Simulation summary

Rh (Fm-3m), cleavage through a sheet of Cd on Rh sites in the (111) plane, 4.0 Cd per nm² or 1 per 4 primitive cells of the plane, neutral cell, cut between atomic planes 2.19 Å apart by RPBE on rescaled r²SCAN geometries (remark: the same calculation in r2SCAN missed its lab check; may be of another magnetic state) -> relaxed ΔW_sep per Cd atom (bulk-to-surface E_seg, negative if embrittling) -1.17 eV, relaxed (W_sep − W_sep,pure)/W_sep,pure -20.0 %